Calculated properties

## scheelite-type ScVO4 in I41/a, (101) surface, 13.2 Å film
r2SCAN results
E_vac − E_CBM: 3.9 eV

## cubic perovskite strontium stannate
r2SCAN results
polycrystalline shear modulus in the Voigt-Reuss-Hill approximation: 100.8 GPa
polycrystalline Young's modulus (Hill): 251.6 GPa
second-order elastic constant C11: 323.3 GPa
second-order elastic constant C12: 88.02 GPa
second-order elastic constant C44: 90.92 GPa
ν_H: 0.248